Simulation summary

[PBEsol] Sr2ZrCrO6 in P4/mmm: density = 5.447 g/cm³, mean distance to the nearest neighbour = 2.096 Å, lattice constant a = 4.008 Å, lattice constant c = 7.868 Å, mean distance from the Cr site to its 6 nearest neighbours = 1.950 Å